Calculated properties

According to HSE06 with spin–orbit coupling, InAs/AlAs0.0625Sb0.9375 on AlAs0.25Sb0.75(001) has a band offset CBM(second layer) − CBM(first layer) of 1.30 eV, a band offset VBM(first layer) − VBM(second layer) of -0.215 eV, a calculated band gap of the first layer of 0.307 eV and a calculated band gap of the second layer of 1.39 eV.

According to r2SCAN+rVV10, P21/m TaS3(10-2) on Fm-3m RbCl(100) (remark: this method failed a lab check: work of separation) has an ideal work of separation of 0.188 J m-2.